Formula & Space group & Functional & Result \\
\hline
tetragonal Cu2 Ga1 Te4 Zn1 & I-42m & r2SCAN & cell length a 5.955 Å; cell length c 12.16 Å \\
cubic cesium hexachlorocerate(IV) & Fm-3m & HSE06 & cell length a 10.89 Å; volumetric mass density 3.185 g/cm³; average distance from each atom to its closest neighbor 2.881 Å; separation of the closest pair of atoms 2.604 Å \\